DFT (r2SCAN) gives Mg5RhAu6 in Immm, orthorhombic a product of resistivity and electron mean free path along the least favourable axis of 17.2 ×10⁻¹⁶ Ω m².

DFT (r2SCAN) gives Mg2RhIr5B2 in P4/mbm, tetragonal a product of resistivity and electron mean free path along the least favourable axis of 28.0 ×10⁻¹⁶ Ω m².

DFT (r2SCAN) gives ScTiZn6 in P-6m2 a product of resistivity and electron mean free path along the least favourable axis of 19.1 ×10⁻¹⁶ Ω m².

DFT (r2SCAN) gives Ba3Zn2Al4 in P-6m2 a product of resistivity and electron mean free path along the least favourable axis of 233 ×10⁻¹⁶ Ω m² and a current spin polarization of -4 %.

DFT (r2SCAN) gives MgPd5Ag4 in P4/mmm a product of resistivity and electron mean free path along the least favourable axis of 16.4 ×10⁻¹⁶ Ω m².

DFT (r2SCAN) predicts that Ca2NiPt3Ga4 in P-4m2, tetragonal has a product of resistivity and electron mean free path along the least favourable axis of 27.6 ×10⁻¹⁶ Ω m² and a current spin polarization of 10 %.

DFT (r2SCAN) gives Mg3Ga11 in Immm, orthorhombic a product of resistivity and electron mean free path along the least favourable axis of 14.9 ×10⁻¹⁶ Ω m².

DFT (r2SCAN) predicts that Ta5GaSi2 in I4/mcm, tetragonal has a product of resistivity and electron mean free path along the least favourable axis of 36.4 ×10⁻¹⁶ Ω m².

DFT (r2SCAN) predicts that Y3RhPt2Zn2In in Amm2, orthorhombic has a product of resistivity and electron mean free path along the least favourable axis of 22.8 ×10⁻¹⁶ Ω m².

r²SCAN+rVV10 predicts that BaTaSe3 in P63/mmc, hexagonal has a product of resistivity and electron mean free path along the least favourable axis of 73.9 ×10⁻¹⁶ Ω m².

DFT (r2SCAN) gives Cu4NiS4 in I-42m, tetragonal a product of resistivity and electron mean free path along the least favourable axis of 33.6 ×10⁻¹⁶ Ω m².

DFT (r2SCAN) gives ScZnAl2 in Cmcm a product of resistivity and electron mean free path along the least favourable axis of 18.0 ×10⁻¹⁶ Ω m².

DFT (r2SCAN) predicts that HfCoRh4Zn2 in P4/mmm, tetragonal has a product of resistivity and electron mean free path along the least favourable axis of 37.3 ×10⁻¹⁶ Ω m².

DFT (r2SCAN) gives YScGa6 in P4/mmm, tetragonal a product of resistivity and electron mean free path along the least favourable axis of 10.4 ×10⁻¹⁶ Ω m².

DFT (r2SCAN) predicts that Hf4Ti2C3Sb3 in C2/c, monoclinic has a product of resistivity and electron mean free path along the least favourable axis of 25.3 ×10⁻¹⁶ Ω m².

DFT (r2SCAN) predicts that BaAl11 in I41/amd has a product of resistivity and electron mean free path along the least favourable axis of 14.0 ×10⁻¹⁶ Ω m².